Calculated properties

| Formula | Symmetry | Case | Functional | Donor level below the CBM [eV] | Acceptor level above the VBM [eV] | Ionization energy of the deepest defect level, measured from the nearer band edge [eV] |
|---|---|---|---|---|---|---|
| rhombohedral ordered LiTa0.75Nb0.25O3 | R3, No. 146 | point defect Ru(Nb) | r2SCAN, against HSE06's band edges | 3.63 | 3.10 | 2.08 |